DFT results

We ran r2SCAN with semicore states on an In atom (bonded to 5 O at 2.09 to 2.13 Å) in reduced-density amorphous InGaZnO4 (ρ = 5.53 g cm⁻³) (defect-free quenched configuration #2) (remark: such values missed their lab check, which had only other elements; a learned potential made the glass) and found that its ¹¹⁵In quadrupole coupling C_Q (eQV_zz/h) is 224 MHz.